Q: What does r²SCAN+rVV10 give for a β-Ga2O3(-201) slab in vacuum (6 cation layers, bulk space group C2/m) (indices in the a, b, c = 12.2, 3.0, 5.8 Å setting, adsorbate-free) (remark: not checked against measurements)?
A: The surface stress along the 3.04 Å cell edge (tensile positive) is -2.55 N/m, the surface stress σ_s perpendicular to the 3.04 Å cell vector (negative if compressive) is -2.12 N/m and the absolute shear surface stress along the 3.04 Å lattice vector is 0.01 N/m.